Computed values

r2SCAN run on CrB-type AlZr [Cmcm, no. 63] finished: temperature coefficient of resistivity at 300 K = 0.36 % per K, 77 K resistivity = 4.7 μΩ-cm, 8 nm wire resistivity at 300 K along the best of three axes = 24 μΩ-cm, current-weighted MFP at 300 K = 5.0 nm, Drude momentum relaxation time at 300 K = 8.3 fs, electronic heat conductivity λe at 300 K by the Wiedemann–Franz–Lorenz law = 25 W/m-K
PBEsol + spin-orbit coupling run on HgZr3 [Pm-3n, no. 223] finished: temperature coefficient of resistivity at 300 K = 0.36 % per K, 77 K resistivity = 4.0 μΩ-cm, 8 nm wire resistivity at 300 K along the best of three axes = 43 μΩ-cm, current-weighted MFP at 300 K = 8.3 nm, Drude momentum relaxation time at 300 K = 15 fs, electronic heat conductivity λe at 300 K by the Wiedemann–Franz–Lorenz law = 30 W/m-K